DFT results

Within HSE06, an O atom (bonded to 1 S at 1.59 Å and 2 Al at 1.83 to 2.13 Å; bonded to the added S; 1.7 Å into the amorphous Al2O3 from the interface) at an O vacancy with added S (charge +6; 0.9 Å into the amorphous Al2O3 from the interface) in a stack of a-Al2O3/a-InGaZn4O7 stack (remark: one small model of the interface; includes a wider rearrangement of the stack; an unsure alignment; atoms move off their sites; the passivant doesn't stay bonded at the defect) is found to have a ground-state intrinsic atomic orbital charge q_IAO of O of -0.79 e. Within HSE06, an O atom (bonded to 1 Si at 1.61 Å, 1 Hf at 2.17 Å and 1 Zr at 2.35 Å; 4.1 Å from the defect's centre; 0.1 Å into the amorphous SiO2 from the interface) at an O vacancy (charge +2; 3.0 Å into the orthorhombic Hf0.5Zr0.5O2 from the interface) in a stack of orthorhombic Hf0.5Zr0.5O2(100) on amorphous SiO2 (remark: one small model of the interface; the alloy is an ordered stand-in) is found to have a ground-state intrinsic atomic orbital charge q_IAO of O of -0.87 e. Within HSE06, an O atom (bonded to 4 Hf at 2.08 to 2.42 Å; 2.1 Å from the defect's centre; 5.3 Å into the monoclinic HfO2 from the interface) at an O vacancy (charge +2; 5.9 Å into the monoclinic HfO2 from the interface) in a stack of monoclinic HfO2(001) film on an amorphous SiO2 substrate (remark: one small model of the interface) is found to have a ground-state intrinsic atomic orbital charge q_IAO of O of -0.81 e. An O atom (bonded to 1 B at 1.33 Å and 1 Si at 1.66 Å with an angle of 136°; bonded to the added B; 0.2 Å into the Si0.75Ge0.25 from the Si0.75Ge0.25/SiO2 interface at the channel's lower face) at a Si dangling bond (backed by two Ge and one O) with B in place of the Si (charge 0; 0.9 Å into the Si0.75Ge0.25 from the Si0.75Ge0.25/SiO2 interface at the channel's lower face) in a stack of HfO2 with an interfacial layer of SiO2 on Si0.75Ge0.25(001) strained to match silicon was studied in HSE06 (remark: one small model of the interface; the alloy is an ordered stand-in), where its ground-state intrinsic atomic orbital charge q_IAO of O equals -0.61 e.